First-principles data

When Hf2SiAs3 (No. 115) is calculated with r2SCAN meta-GGA, the bulk modulus B is 124 GPa.
We ran DFT (PBEsol) on Rh2YSr (No. 59) and found that its bulk modulus B is 43 GPa.
When ErPt2 (Fd-3m) is calculated with r2SCAN meta-GGA, the bulk modulus B is 186 GPa.
When SrCa(CO3)2 (Pmc21) is calculated with r2SCAN meta-GGA, the bulk modulus B is 76 GPa.
We ran r2SCAN meta-GGA on La3RuPt2In3 (Pnma) and found that its bulk modulus B is 92 GPa.
We ran r2SCAN meta-GGA on Hf7GdO15F (No. 1) and found that its bulk modulus B is 199 GPa.
When Sn2Cu6Ni (No. 156) is calculated with r2SCAN meta-GGA, the bulk modulus B is 140 GPa.
We ran r2SCAN meta-GGA on CrWNb3SiB2 (No. 42) and found that its bulk modulus B is 259 GPa.
When AlTi2Ge3 (No. 38) is calculated with r2SCAN meta-GGA, the bulk modulus B is 120 GPa.
We ran r2SCAN meta-GGA on SnSi2O6 (No. 5) and found that its bulk modulus B is 33 GPa.
We ran r2SCAN meta-GGA on Mo3Nb2O14 (No. 31) and found that its bulk modulus B is 127 GPa.
When In3Pd9Mn4 (No. 139) is calculated with r2SCAN meta-GGA, the bulk modulus B is 143 GPa.
When CaGe38TcTe8Se32 (No. 1) is calculated with r2SCAN meta-GGA, the bulk modulus B is 14 GPa.
When TaNF2 (No. 187) is calculated with r2SCAN+rVV10, the bulk modulus B is 70 GPa.
We ran r2SCAN meta-GGA on Mo6Zn7Ca5O30 (No. 2) and found that its bulk modulus B is 41 GPa.
When Ni2GeO4 (No. 74) is calculated with r2SCAN+U, the bulk modulus B is 191 GPa. When Ni2GeO4 (Fd-3m) is measured, the bulk modulus is 203 GPa.
When Rh3CsO6 (No. 76) is calculated with r2SCAN meta-GGA, the bulk modulus B is 104 GPa.
We ran r2SCAN+rVV10 on Al4Sb3As (No. 121) and found that its bulk modulus B is 62 GPa.
When Zr2CI2 (No. 164) is calculated with r2SCAN+rVV10, the bulk modulus B is 52 GPa.
When EuSb11As12Te35I (No. 8) is calculated with r2SCAN+rVV10, the bulk modulus B is 24 GPa.
We ran r2SCAN meta-GGA on Al2CuAgSe4 (No. 121) and found that its bulk modulus B is 66 GPa.
We ran r2SCAN+rVV10 on Tl2VO8As (No. 82) and found that its bulk modulus B is 145 GPa.
We ran r2SCAN meta-GGA on Sn4InTe2 (No. 160) and found that its bulk modulus B is 27 GPa.
When Zn9Ir15Co8 (No. 156) is calculated with r2SCAN meta-GGA, the bulk modulus B is 246 GPa.